{"compound": "rhombohedral ZnGa4As4S", "space_group": "R3m, rhombohedral", "system": "(11-20) surface, 6.0 Å film", "method": "HISS+SOC", "calculated smallest valence-to-conduction band gap at the same k-point [eV]": 1.356}